First-principles data

We ran optB88-vdW//rev-vdW-DF2 on surface-bound Ti(CH$_3$C(CH$_3$)O) on the nitrogen/titanium-terminated (100) facet of TiN (remark: the same calculation in rev-vdW-DF2 missed its lab check) and found that its formation energy w.r.t. Ti(s) + CH$_4$(g) + H$_2$O(g) + H$_2$(g) is 2.24 eV.
When MoCl$_2$/β-Mo$_2$N(001) (mixed Mo/N termination) is calculated with r2SCAN+rVV10//rev-vdW-DF2 (remark: the same calculation in rev-vdW-DF2 missed its lab check), the formation energy w.r.t. Mo(s) + HCl(g) + H$_2$(g) is -2.88 eV.
When the nitrogen-on-oxygen substitutional defect in amorphous indium-gallium-zinc oxide (In:Ga:Zn molar ratio of 2:2:1) (O site originally coordinated by Ga (1.79 Å) and two In (2.10, 2.12 Å), E$_F$ at the CBM, referenced to ½N$_2$ and ½O$_2$) is calculated with DD-PBE0 (remark: a learned potential made the glass; not checked against measurements, and a related check on crystals missed; one site in one model), the formation energy at charge +1 is 6.77 eV and the formation energy at charge -1 is 3.67 eV.
When atomic Ni adsorbed on Al/Ni-terminated NiAl(110) precovered with 5.3 Al(CH3) per nm² (cell cross-section 0.94 nm^2) is calculated with r2SCAN+rVV10//rev-vdW-DF2 (remark: the same calculation in rev-vdW-DF2 missed its lab check on clean surfaces), the E$_{form}$ relative to bulk Ni is -0.41 eV and the coverage-induced change in adsorption energy from the clean surface (positive if weaker) is -1.61 eV.
When MoO2(CH3)Br adsorbed on Mo(110) is calculated with r2SCAN+rVV10//rev-vdW-DF2 (remark: the same calculation in rev-vdW-DF2 missed its lab check), the E$_f$ [Mo(s)/HBr(g)/CH$_4$(g)/H$_2$O(g)/H$_2$(g) references] is -4.22 eV.
When interstitial O in non-crystalline InGaZnO$_4$ (at a site where it rests at charge 0 as a peroxide ion, with O bonded to In at 2.12 Å, In at 2.16 Å, and O bonded to In at 2.11 Å, Fermi level at the conduction band minimum, against ½O2) is calculated with r²SCAN (remark: a learned potential made the glass; not checked against measurements, and a related check on crystals missed; one site in one model), the formation energy at charge 0 is 0.82 eV and the formation energy at charge -2 is -0.93 eV.
We ran HSE06 on interstitial O$_2$ in amorphous In-Zn-O (In:Zn = 1:3) (at a site beside a void where it rests at charge 0 as a triplet O2 molecule, with O bonded to Zn at 2.36 Å, and O bonded to Zn at 2.31 Å, Fermi level at the conduction band minimum, against O2 gas) (remark: a learned potential made the glass; not checked against measurements, and a related check on crystals missed; without dispersion; one site in one model; includes a lasting rearrangement of the glass) and found that its formation energy at charge 0 is 2.49 eV.
When adsorbed SiClOCH(CH$_2$N(CH$_3$)$_2$)(CH$_3$) on the Ni/Si-terminated (111) surface of NiSi is calculated with r2SCAN+rVV10//rev-vdW-DF2 (remark: the same calculation in rev-vdW-DF2 missed its lab check), the formation energy (against CH4(g), NH3(g), H2O(g), SiH4(g), HCl(g) and H2(g)) is 1.30 eV.
We ran optB88-vdW//rev-vdW-DF2 on OH on O-precovered Ir(111) (7.8 O/nm²) (cell cross-section 1.03 nm^2) (remark: the same calculation in rev-vdW-DF2 missed its lab check on clean surfaces) and found that its E$_{form}$ using H$_2$O gas and H$_2$ gas as references is 0.59 eV and its coverage-induced change in adsorption energy from the clean surface (positive if weaker) is 0.41 eV.
When SiClI$_2$ adsorption on Ru/Si-terminated CsCl-type RuSi(110) is calculated with r2SCAN+rVV10//rev-vdW-DF2 (remark: the same calculation in rev-vdW-DF2 missed its lab check), the formation energy w.r.t. HCl(g) + SiH$_4$(g) + HI(g) + H$_2$(g) is -4.58 eV.
We ran rev-vdW-DF2 on CCHCHCHC adsorbed on Ru(0001) precovered with 9.8 O per nm² (1.02 nm² cell) (remark: this method missed its lab check on clean surfaces) and found that its E$_{form}$ using CH$_4$ gas and H$_2$ gas as references is 5.48 eV and its coverage-induced change in adsorption energy from the clean surface (positive if weaker) is 1.68 eV.
We ran rev-vdW-DF2 on Rh(cyclo[C(CH$_2$)CHCHCHCH]) adsorbed at the (211) face of Rh (remark: this method missed its lab check) and found that its formation energy w.r.t. Rh(s) + CH$_4$(g) + H$_2$(g) is 4.37 eV.
When oxygen interstitial defect in a-Ga-Zn-O, Ga/Zn = 1/5 (Fermi level at the CBM, chemical potential set by ½O$_2$, site forming a peroxide-type O–O dimer in the 0 charge state, with Zn neighbors at 1.94 and 2.00 Å from one atom and 1.96 and 1.97 Å from the other) is calculated with HSE06 (relaxed in HSE06) (remark: a learned potential made the glass; not checked against measurements, and a related check on crystals missed; one site in one model), the formation energy at charge 0 is 0.74 eV, the formation energy at charge -1 is -0.13 eV and the formation energy at charge -2 is -1.55 eV.
We ran optB88-vdW//rev-vdW-DF2 on the AlH$_2$ adsorbate on the Al/Rh-terminated RhAl(110) facet (remark: the same calculation in rev-vdW-DF2 missed its lab check) and found that its E$_f$ relative to Al(s) and H$_2$(g) is -1.50 eV.
When CH$_3$CH(CH$_2$)OH(ads) on Co(0001) is calculated with r2SCAN+rVV10//rev-vdW-DF2 (remark: the same calculation in rev-vdW-DF2 missed its lab check), the ΔE$_f$ (vs. CH$_4$(g), H$_2$O(g), H$_2$(g)) is 2.19 eV.
We ran RPBE//rev-vdW-DF2 on SiC adsorbed on Si-terminated PtSi(011) (axes b < a < c) (remark: the same calculation in rev-vdW-DF2 missed its lab check) and found that its ΔE$_f$ (vs. CH$_4$(g), SiH$_4$(g), H$_2$(g)) is 3.21 eV.